| Formula | Space group | Method | Isotropic shear modulus μ (Hill approximation) [GPa] | Young's modulus E in the Hill approximation [GPa] | Single-crystal elastic constant C11 [GPa] | Single-crystal elastic constant C12 [GPa] | Single-crystal elastic constant C13 [GPa] | Single-crystal elastic constant C33 [GPa] |
|---|---|---|---|---|---|---|---|---|
| Rh4InSn6 | I-42m | MACE-MPA-0 (machine-learned potential) | 44.08 | 116.3 | 173.2 | 68.61 | 73.19 | 192.7 |